Computed values

hexagonal lanthanum(III) oxide in #164, complex formed by a nitrogen atom occupying an oxygen lattice site and a hydrogen interstitial defect (N_O–H_i), charge +1, spin 1/2, on the O site with 6 La at a mean 2.73 Å, about C1 symmetry, nucleus: La with 6 O at 2.31 to 2.79 Å and 1 N at 2.80 Å, 2.8 Å from the atom with the most spin | r2SCAN on HSE06 geometries (remark: this charge is never the stable one; the isotropic part lacks core polarization) | ¹³⁹La Fermi contact hyperfine coupling: 8.70 MHz | anisotropic HF constant b of ¹³⁹La (defined by A∥ = a + 2b): 13.9 MHz